Computed values

Compound & System & Functional & Remark & Result \\
\hline
the reaction Rh(acac)(cod)* → Rh(CH3C(O)CHC(CH2)O)(cod)* + H* on Rh(111) precovered with 4.5 C2H5 per nm² & 1.57 nm² cell, acac: acetylacetonate, cod: 1,5-cyclooctadiene & r²SCAN+rVV10//rev-vdW-DF2 & the same calculation in rev-vdW-DF2 missed its lab check on clean surfaces' barriers; the slab's lower magnetic state isn't used & E$_{TS}$ − E$_{IS}$, with the adsorbed reactant as initial state 0.81 eV; apparent activation energy relative to the gas-phase reactant -0.21 eV \\
NO(ad) → N(ad) + O(ad) on the Al-terminated D0₂₃ ZrAl$_3$(110) slab & - & optB88-vdW//rev-vdW-DF2 & the same calculation in rev-vdW-DF2 missed its lab check & E$_{TS}$ − E$_{IS}$, with the adsorbed reactant as initial state 0.11 eV \\
the reaction CCHCHCHCHC* → CCHCHCCHC* + H* on Al/Ru-terminated RuAl(110) & - & RPBE//rev-vdW-DF2 & - & E$_{TS}$ − E$_{IS}$, with the adsorbed reactant as initial state 0.84 eV \\
the reaction MoF6* → MoF5* + F* on Mo(321) precovered with 7.2 CO per nm² & 1.11 nm² cell & optB88-vdW//rev-vdW-DF2 & the same calculation in rev-vdW-DF2 missed its lab check on clean surfaces' barriers; the layer rearranges into a higher form than its reference, and a lower one may exist; an adsorbed state may be short-lived & E$_{TS}$ − E$_{IS}$, with the adsorbed reactant as initial state 0.15 eV \\
CH$_3$CH$_2$CCHCHCHCH* → CH$_3$CH$_2$CCHCCHCH* + H* on Co/Si-terminated CoSi$_2$(110) & - & optB88-vdW//rev-vdW-DF2 & the same calculation in rev-vdW-DF2 missed its lab check & E$_{TS}$ − E$_{IS}$, with the adsorbed reactant as initial state 0.41 eV \\
SiI$_2$N(CH$_3$)$_2$* → N(CH$_3$)$_2$* + SiI$_2$* on the Mo/Si-terminated tetragonal MoSi$_2$(110) surface & - & r²SCAN+rVV10//rev-vdW-DF2 & the same calculation in rev-vdW-DF2 missed its lab check; an adsorbate has partly split; the barrier may be far too high, as the path may not begin at the reactant's lowest pose & E$_{TS}$ − E$_{IS}$, with the adsorbed reactant as initial state 1.48 eV \\
Hf(NH$_3$)F* → Hf(NH$_2$)F* + H* on Hf/N-terminated HfN(100) & - & r²SCAN+rVV10//rev-vdW-DF2 & the same calculation in rev-vdW-DF2 missed its lab check; the barrier may be too low, as DFT didn't follow the whole path & E$_{TS}$ − E$_{IS}$, with the adsorbed reactant as initial state 0.14 eV \\
TaN(10$\bar{1}$1) surface reaction Ta(NH$_2$)F$_5$* → Ta(NH$_2$)F$_4$* + F* (ε phase, N-terminated slab) & - & r²SCAN+rVV10//rev-vdW-DF2 & the same calculation in rev-vdW-DF2 missed its lab check; a bond is so stretched that an adsorbate may be little more than its pieces & E$_{TS}$ − E$_{IS}$, with the adsorbed reactant as initial state 0.12 eV \\
N,N'-dimethylacetamidinate detachment from adsorbed Al(Me-amd)(CH$_3$)$_2$ on aluminum-terminated Ni$_2$Al$_3$(10$\bar{1}$1), leaving Al(CH$_3$)$_2$* and Me-amd* & Me-amd: N,N'-dimethylacetamidinate & RPBE//rev-vdW-DF2 & - & E$_{TS}$ − E$_{IS}$, with the adsorbed reactant as initial state 0.29 eV; apparent activation energy relative to the gas-phase reactant -0.22 eV \\
reaction Al(acac)I2* → Al(acac)I* + I* on Al/Cu-terminated η2-CuAl(001) (axes b < c < a) & acac: acetylacetonate & optB88-vdW//rev-vdW-DF2 & the same calculation in rev-vdW-DF2 missed its lab check & E$_{TS}$ − E$_{IS}$, with the adsorbed reactant as initial state 0.06 eV; apparent activation energy relative to the gas-phase reactant -2.53 eV \\
the reaction HCO* → CO* + H* on Ir(100) & - & rev-vdW-DF2 & this method missed its lab check; the saddle is mainly another motion than the bond's breaking & E$_{TS}$ − E$_{IS}$, with the adsorbed reactant as initial state 0.71 eV \\
the reaction SiHCl3* → SiHCl2* + Cl* on Si-terminated Mo3Si(110) precovered with 5.9 I per nm² & 1.35 nm² cell & r²SCAN+rVV10//rev-vdW-DF2 & the same calculation in rev-vdW-DF2 missed its lab check on clean surfaces' barriers; the layer rearranges into a higher form than its reference, and a lower one may exist; only an estimate, as no saddle converged & E$_{TS}$ − E$_{IS}$, with the adsorbed reactant as initial state 2.21 eV; apparent activation energy relative to the gas-phase reactant 1.88 eV \\
reaction TiF4* → TiF3* + F* on Al-terminated γ-TiAl(110) precovered with 17.5 Al per nm² & lateral cell area: 1.37 nm² & RPBE//rev-vdW-DF2 & the saddle has no imaginary mode on a rigid slab & E$_{TS}$ − E$_{IS}$, with the adsorbed reactant as initial state 0.54 eV; apparent activation energy relative to the gas-phase reactant 0.05 eV; ΔE$_a$,app (covered − clean), with gas-phase reference states 0.54 eV \\
reaction Ru(CH3)Cp(CO)2* → Ru(CH2)Cp(CO)2* + H* on Ru(0001) precovered with 10.1 H per nm² & lateral cell area: 1.59 nm² & r²SCAN+rVV10//rev-vdW-DF2 & the same calculation in rev-vdW-DF2 missed its lab check on clean surfaces' barriers; the search may have missed a lower arrangement of the layer & E$_{TS}$ − E$_{IS}$, with the adsorbed reactant as initial state 0.48 eV; apparent activation energy relative to the gas-phase reactant -2.49 eV; ΔE$_a$,app (covered − clean), with gas-phase reference states 0.59 eV \\
the reaction Ni(CH2CHCH2)(Cp)* → Ni(CH2CHCH)(Cp)* + H* on Ni-terminated δ-Ni2Si(100) (axes b < a < c) & - & optB88-vdW//rev-vdW-DF2 & the same calculation in rev-vdW-DF2 missed its lab check; an adsorbate's ring lies on the surface, and has nearly left its metal & E$_{TS}$ − E$_{IS}$, with the adsorbed reactant as initial state 0.53 eV \\
the reaction CH3F* → CH3* + F* on Ni/Si-terminated NiSi(010) (axes b < a < c) & - & rev-vdW-DF2 & this method missed its lab check; a structure isn't fully relaxed & E$_{TS}$ − E$_{IS}$, with the adsorbed reactant as initial state 0.53 eV; apparent activation energy relative to the gas-phase reactant 0.33 eV \\
dissociation of adsorbed CH$_3$I into CH$_3$* and I* on Al-terminated NiAl(100) & - & optB88-vdW//rev-vdW-DF2 & the same calculation in rev-vdW-DF2 missed its lab check & E$_{TS}$ − E$_{IS}$, with the adsorbed reactant as initial state 0.26 eV; apparent activation energy relative to the gas-phase reactant -0.51 eV \\
reaction cyclo[CH2CHCHCHCHCH]* → C6H6* + H* on Si/Ti-terminated Ti5Si3(0001) & - & optB88-vdW//rev-vdW-DF2 & the same calculation in rev-vdW-DF2 missed its lab check; the program warned about an electronic state & E$_{TS}$ − E$_{IS}$, with the adsorbed reactant as initial state 0.61 eV \\
acac dissociation from adsorbed Al(acac)(CH$_3$) to Al(CH$_3$)* + acac* on Pt(111) & acac: acetylacetonate & r²SCAN+rVV10//rev-vdW-DF2 & the same calculation in rev-vdW-DF2 missed its lab check; DFT didn't follow the whole path & E$_{TS}$ − E$_{IS}$, with the adsorbed reactant as initial state 1.51 eV \\
SiHCl$_3$* → SiCl$_3$* + H* on tetragonal WSi$_2$(112), Si-terminated, 9.6 CO nm⁻² precoverage & lateral cell area: 1.24 nm² & RPBE//rev-vdW-DF2 & the surface itself rearranges; the layer rearranges into a lower form than its reference; the layer has a lower arrangement that the search missed; the barrier may be far too high, as the path may not begin at the reactant's lowest pose; the saddle has no imaginary mode on a rigid slab; a structure isn't fully relaxed; counts from the reactant's rearranged layer; the top may be too high, as its layer is in a higher form than the reactant's; the search may have missed a lower arrangement of the layer; may include a further rebuilding of the surface; the layer is metastable; the saddle is mainly another motion than the bond's breaking; the reactant is unbound in this method, so this means little & E$_{TS}$ − E$_{IS}$, with the adsorbed reactant as initial state 1.66 eV \\
elementary step Si$_3$H$_8$* → SiH$_3$SiHSiH$_3$* + H* on the F-precovered (5.1 per nm²) Si-terminated IrSi(011) surface, axes b < a < c & lateral cell area: 1.57 nm² & RPBE//rev-vdW-DF2 & an adsorbed state may be short-lived; it may split as it lands; the saddle is mainly another motion than the bond's breaking; the reactant is unbound in this method, so this means little & E$_{TS}$ − E$_{IS}$, with the adsorbed reactant as initial state 0.13 eV \\
reaction AlH3(N(CH3)3)* → AlH3* + N(CH3)3* on Al-terminated θ-CuAl2(001) precovered with 1.1 hfac per nm² & 1.83 nm² cell, hfac: hexafluoroacetylacetonate & optB88-vdW//rev-vdW-DF2 & the same calculation in rev-vdW-DF2 missed its lab check on clean surfaces' barriers; the saddle has no imaginary mode on a rigid slab & E$_{TS}$ − E$_{IS}$, with the adsorbed reactant as initial state 1.07 eV; apparent activation energy relative to the gas-phase reactant -0.91 eV \\
dissociation SiH$_3$CH$_3$* → SiH$_2$CH$_3$* + H* on the mixed Ru/Si-terminated RuSi(110) surface (CsCl structure) precovered with 3.1 PF$_3$ per nm² & lateral cell area: 0.97 nm² & optB88-vdW//rev-vdW-DF2 & the same calculation in rev-vdW-DF2 missed its lab check on clean surfaces' barriers; it may split as it lands & E$_{TS}$ − E$_{IS}$, with the adsorbed reactant as initial state 0.28 eV \\
surface reaction Ti(CH$_3$)Cl$_3$_ad → Ti(CH$_3$)Cl$_2$_ad + Cl_ad on Al-terminated Al$_3$Ti(110) in the presence of 17.1 coadsorbed H per nm² & lateral cell area: 1.4 nm² & r²SCAN+rVV10//rev-vdW-DF2 & the same calculation in rev-vdW-DF2 missed its lab check on clean surfaces' barriers; the search may have missed a lower arrangement of the layer & E$_{TS}$ − E$_{IS}$, with the adsorbed reactant as initial state 0.17 eV \\
reaction Co(iPr-amd)2* → Co(CH3CH(CH2)NC(CH3)NCH(CH3)CH3)(iPr-amd)* + H* on Co/Si-terminated CoSi(100) precovered with 0.6 iPr-amd per nm² & 1.56 nm² cell, iPr-amd: N,N'-diisopropylacetamidinate & RPBE//rev-vdW-DF2 & an adsorbed state may be short-lived; the barrier may be far too high, as the path may not begin at the reactant's lowest pose; may be bound too weakly, as this method favours another spin; the reactant is unbound in this method, so this means little & E$_{TS}$ − E$_{IS}$, with the adsorbed reactant as initial state 1.95 eV \\